Computed values

Crystal & Case & Method & Remark & Result \\
\hline
clean TiN(100) surface & surface Ti atom (bonded to 5 N, and to C of the adsorbate; 0.2 Å above the adsorbate-free surface's top heavy atom) beside the adsorbed product of the step AlMe2Cl → AlMeCl* + Me*, coverage 0.86 per nm² & r2SCAN ΔSCF on r2SCAN+rVV10 geometries & its lab check passed, but had no case like this; the program warned about the relaxation's electronic state; its calibration, in a metal, may not carry over; the product may have lower forms & Ti 2p3/2 core-level binding energy relative to EF (calibrated against one experimental peak) 455.17 eV \\
bare TiSi2 (001) substrate (C54 phase) & surface Ti atom (bonded to 8 Si, and to Cl of the adsorbate; 0.1 Å above the adsorbate-free surface's top heavy atom; one of 2 alike) beside reacted SiCl2 (split into Si (on Si and Ti) and 2 × Cl (on Ti)), coverage 0.64 per nm² & RPBE ΔSCF on r2SCAN+rVV10 geometries & its lab check passed, but had no case like this; the thin slab distorts; the surface is metastable, as it has a lower form; its calibration, in a metal, may not carry over; other products may be lower & Ti 2p3/2 core-level binding energy relative to EF (calibrated against one experimental peak) 454.20 eV \\
clean AlN(10-10) surface & Ti atom (in C6H18N3Ti; bonded to 3 N, and to 2 N of the surface) of the adsorbed product of the step Ti(NMe2)4 → Ti(NMe2)3* + NMe2*, coverage 1.08 per nm² & PBEsol ΔSCF on r2SCAN+rVV10 geometries & its lab check passed, but had no case like this; its calibration, in a metal, may not carry over; the product may have lower forms; less sure, as electrons probably drifted into a level that the hole pulls down; less sure for a transition metal in a compound & Ti 2p3/2 BE (vs. E_vac of the adsorbate-free surface, one-point calibration to experiment) 461.10 eV \\
p(2×2)-O/Ir(111) (0.25 ML, fcc hollow) & Ti atom (in I3Ti; bonded to 3 I, and to O and 2 Ir of the surface) of reacted TiI4 (split into I3Ti (on Ir and O) and I (on Ir)), coverage 0.98 per nm² & r2SCAN ΔSCF on r2SCAN+rVV10 geometries & its lab check passed, but had no case like this; its calibration, in a metal, may not carry over; other products may be lower; less sure for a transition metal in a compound & Ti 2p3/2 core-level binding energy relative to EF (calibrated against one experimental peak) 455.13 eV \\